DFT results

According to rev-vdW-DF2, the band of the bend of NH bonded to two Si (the lower in wavenumber of 2 such; one mode per cell) at the reacting site after the step N-H* + SiH2I2 → N-SiH2I* + HI on β-Si3N4(0001) with 6.0 NH2/nm² and 6.0 NH/nm² (1.5 nm² surface cell) (remark: not checked against measurements; the product may have lower forms) has an IR intensity per cell from the dynamic dipole normal to the surface of 2.8 km/mol.
According to DFT-PBEsol, the band of the bend of GeH bonded to three Si (2 modes per cell) at the reacting site before the step Cl* + H* → HCl(g) (at the two atoms of one dimer (Si-Cl and Ge-H)) on otherwise bare Si(001)-2×1 (2.4 nm² surface cell) (remark: not checked against measurements; rough, from few k-points) has an absolute IR intensity A per cell (E ∥ surface, both directions summed) of 400 km/mol.
According to ωB97M-V//ωB97X-D3(BJ), gaseous Nb(NMe2)4⁻ (singlet, anion of: tetrakis(dimethylamido)niobium) (remark: a ground state's spin is unsure; the ion is at best metastable) has a singlet-to-triplet electronic energy change of 0.05 eV.
According to rev-vdW-DF2, Cp/Mo(321) (supercell area of 1.11 nm²) (remark: not checked against measurements; a forced packing, past saturation) has a mean formation energy per adsorbate at 4.5 per nm², against CH4(g) and H2(g) of 4.42 eV and a mean formation energy per adsorbate at 5.4 per nm², against CH4(g) and H2(g) of 4.95 eV.
According to DFT (r2SCAN), a Zn atom (bonded to 4 O; to 5 O without the defect; 2.51 Å from the defect) at an O vacancy (charge +2; the missing O was bonded to 2 In, 1 Ga and 1 Zn; nearest metals In at 2.3 Å, In at 2.3 Å, Zn at 2.5 Å, Ga at 2.9 Å and In at 3.3 Å) in amorphous In-Ga-Zn oxide (In:Ga:Zn = 5:1:3) (remark: such values missed their lab check; a learned potential made the glass; the structure isn't a minimum in HSE06; includes a lasting rearrangement of the glass) has a ⁶⁷Zn NQCC (C_Q) of 44.2 MHz and a ηQ of 0.52.
At the HSE06 on r2SCAN+rVV10 geometries level, tetragonal (P42/nmc) ZrO2 co-doped with 6.25 at.% Lu and 6.25 at.% Ta (cation basis) (stress-free, Zr28Lu2Ta2O64 SQS supercell, one configuration) (remark: not checked against measurements) shows a HOMO energy relative to the polar Pca2_1 phase, anion-aligned of -0.12 eV and a lowest unoccupied level relative to that of the polar Pca21 phase, aligned at the anions of 0.08 eV.
At the ωB97M-V//ωB97X-D3(BJ) level, gaseous GaH(NH2) (name: amidohydridogallium) shows a ΔE for cation relaxation from the neutral equilibrium structure of -1.26 eV and a ΔE for anion relaxation from the neutral equilibrium structure of -0.42 eV.
At the DD-PBE0 level, interstitial O in amorphous InGaZnO4 of low density (4.75 g/cm³) (at a site where it rests at charge 0 as a peroxide ion, with O bonded to Ga at 1.90 Å, Ga at 1.95 Å, and O bonded to Zn at 2.07 Å, In at 2.33 Å) (remark: a learned potential made the glass; not checked against measurements, and a related check on crystals missed; a single hole may be bound too weakly; one site in one model) shows a U_eff of -0.25 eV.
At the HSE06 + Boltzmann transport with a constant relaxation time level, orthorhombic Mo2RuB2 [Pnnm] (r2SCAN-optimized geometry with lattice parameters c < a < b) (remark: the same calculation in r2SCAN missed its lab check on Hall coefficients for a constant mean free path; the mean Hall coefficient's sign depends on the scattering that is assumed; so anisotropic that a polycrystal's value can lie far from the mean) shows an ordinary low-field Hall coefficient RH for B ∥ a at 295 K (negative for electrons) of -2.33 ×10⁻¹⁰ m³/C, an ordinary low-field Hall coefficient RH for B ∥ b at 295 K (negative for electrons) of -0.958 ×10⁻¹⁰ m³/C, a weak-field ordinary Hall constant at 295 K for a c-axis field (positive if hole-like) of -0.201 ×10⁻¹⁰ m³/C and an ordinary Hall effect (OHE) coefficient averaged over orientations at 295 K (weak field, negative for electrons) of -1.16 ×10⁻¹⁰ m³/C.
According to rev-vdW-DF2, gaseous Ga(C17H30N3)(Me)2 (C17H30N3 has SMILES C1CCC(N=C([N-]C2CCCCC2)N2CCCC2)CC1) (from the crystal with space group Pbcn, 4 formula units per primitive cell, hypothetical packing copied from the Al analogue) has a total dipole moment of 4.51 D, a Ga-N bond length (avg.) of 2.031 Å and a Ga-C bond length (avg.) of 1.979 Å.
At the PBEsol + Landauer transport level, the Σ17 (530)[001] symmetric tilt grain boundary in CsCl-type NiAl (remark: the same calculation in r2SCAN missed its lab check on pure metals' clean boundaries) shows a RA product of 0.748 fΩ m², a mean electron reflectance of 43.5 % and a Landauer conductance per unit area of 0.5809 ×10¹⁵ S/m².
At the rev-vdW-DF2 on r2SCAN+rVV10 geometries level, one H2O molecule in Si27C18O45H54 supercell representing low-k OSG (SiCOH) with 2 terminal methyls per 3 Si (lowest-energy interstitial site of one cell, centre 2.92 Å from the nearest pristine host atom, shortest contact with the host H···O 2.07 Å) (remark: not checked against measurements; the glass is a bond-switching model) shows a binding energy of the dissolved species in the host (free gas as zero, negative if bound) of -0.38 eV.
According to RPBE + transition-state theory with a kT/h prefactor, a regular In–O bond near the a-SiO2/a-InGaZnO4 interface (model 2) (0.4 Å into the amorphous SiO2 from interface 1, total charge 0, reaction: among the atoms of In-O + HCl, a step that breaks In-O, In-O and In-O and forms In-O, In-O, In-Cl and Zn-O) (remark: one path at one site in one model; a more direct path may be much lower; an end point may not be fully relaxed; may include a change elsewhere in the stack; not checked against measurements) has a log10 of the forward rate per second (at 125 °C) of 6.6, a log10 of the forward rate per second (at 400 °C) of 9.4, a log10 of the reverse rate per second (at 125 °C) of 4.8 and a log10 of the reverse rate per second (at 400 °C) of 8.4.
At the ωB97X-D3(BJ) level, gaseous SiHClBrI⁺ (doublet, cation of: bromochloroiodosilane) shows a silicon–hydrogen distance of 1.461 Å, a silicon–chlorine distance of 1.977 Å, a silicon–bromine distance of 2.206 Å, a silicon–iodine distance of 2.469 Å, a Br-Si-Cl bond angle of 115 degrees and a Br-Si-H bond angle of 114 degrees.
At the r2SCAN-D4//ωB97X-D3(BJ) level, gaseous CuCp(py) (name: (cyclopentadienyl)(pyridine)copper) (remark: not checked against measurements) shows a vertical EA of 0.15 eV, an EA (adiabatic) of 0.58 eV and a negative-ion vertical detachment energy of 0.75 eV.
At the ωB97M-V//r2SCAN+rVV10 level, the etch step (*Ge)(*Si)SiCl2 + Cl2(g) → (*Si)SiCl3 + *GeCl (Cl2 breaking the Si-Ge back bond; once the site has reacted with 1 Cl2) on Si0.5Ge0.5(100) (2×1) reconstruction with one Cl on each atom of the dimers (1.22 nm² supercell) (remark: not checked against measurements; includes the strain of a crowded layer; one random arrangement of the alloy; other bonds change too) shows an energy of reaction at the most stable site found, referenced to the separated reactants of -2.47 eV.
At the DFT (r2SCAN) level, magnesium on the indium site near the interface of a-HfO2 on a-In2O3 (within non-crystalline In2O3, 3.0 Å from interface no. 1) (remark: one site in one model; shallow levels aren't counted; includes a wider rearrangement of the stack) shows an energetically favored charge state with the Fermi level at the top of the valence band of amorphous In2O3 of 1 e and a stable charge q with the Fermi energy at the amorphous In2O3 conduction-band edge of -1 e.
According to r2SCAN+rVV10, Ru(0001) + 15.9 F/nm² (adsorbed on the bare surface) (0.76 nm² supercell) (remark: from a provisional projection) has a ⟨ICOHP⟩ of intact Ru–Ru back bonds, before modification, surface Ru sites taking up 3 added F of -1.57 eV and an avg. ICOHP (Ru–Ru back bonds, intact), after modification, surface Ru bound to 3 added F of -1.40 eV.
At the r2SCAN + Boltzmann transport with a constant mean free path level, orthorhombic CaPdSn2 [Cmcm] (r2SCAN-optimized geometry with lattice parameters a < c < b) (remark: not checked against measurements) shows a relative resistivity change in a transverse magnetic field (orbital effect, averaged over three axes, B times mean free path of 100 T nm) of 1.8 %, a relative resistivity change in a transverse magnetic field (orbital effect, averaged over three axes, B times mean free path of 1000 T nm) of 37 %, an orbital contribution to the longitudinal magnetoresistance at Bλ = 100 T nm, averaged over x, y and z of 0.68 % and an orbital contribution to the longitudinal magnetoresistance at Bλ = 1000 T nm, averaged over x, y and z of 15 %.
At the transition-state theory on r2SCAN+rVV10 level, the reaction Si-O + HF → Si-F + H-O of one molecule with one Si-O bond in amorphous Si36F8O68 representing fluorosilicate glass (SiOF) with 7 at.% F (single site chosen for a low-energy product: bond length 1.63 Å, Si under attack with 4 O neighbors, departing O with 2 Si neighbors and a bond angle of 123°) (remark: not checked against measurements; the glass is a bond-switching model; may be several orders of magnitude too high; no tunnelling or back reaction) shows a log10(k/s⁻¹) at 25 °C, with the molecule already next to the bond of -6.3 and a log10 of the reaction rate per bond in s⁻¹ at 25 °C, in equilibrium with the gas at 1 bar of -6.7.
At the r2SCAN+rVV10 level, ZrO2 in the tetragonal P42/nmc structure with Mg replacing 3.12% of the cations, charge-balanced by vacancies on 1.56% of the O sites (coherent with the (001) plane of the polar phase at -3% biaxial strain, in its own most stable orientation, one SQS supercell (Zr31MgO63)) (remark: not checked against measurements) shows a tr(ε∞)/3 of 5.03.
At the ωB97M-V//r2SCAN+rVV10 level, O2 adsorbed on single-layer MoS2 without a substrate (coverage 0.72 × 10¹⁴ cm⁻², molecular state) (remark: not checked against measurements) shows an E_slab+ads − E_slab − E_ads,free of -0.11 eV.
At the DFT (r2SCAN) level, antisite Al on the Li sublattice in cubic Al3Li [Pm-3m] shows a ΔV_rel, 216-site supercell of 0.6 Å³, a nearest defect atom–Al distance of 2.83 Å and a Bader net charge of the aluminum atom forming the defect of 0.15 e.
According to ωB97M-V//ωB97X-D3(BJ), the gas-phase ion-pair formation e⁻ + InF3(NCMe) → InF2(NCMe)⁺ + F⁻ + e⁻ (NCMe: acetonitrile) (remark: not checked against measurements) has an Eth (thermochemical, 0 K) of 8.56 eV.